Sc5AsTe5 in C2/m was studied in r2SCAN+rVV10, where its ρ equals 5.44 g cm⁻³, its decomposition energy (negative if stable) equals 44 meV atom⁻¹, its E_coh per atom equals 4.78 eV per atom and its density of states at the Fermi level equals 0.43 per eV per atom.
Mg3V2O8 in R-3m was studied in phonons at Γ and the response to a field (r2SCAN), where its relative permittivity ε_r (static, AMSET input) equals 8.7 and its effective polar phonon frequency in energy units equals 77 meV.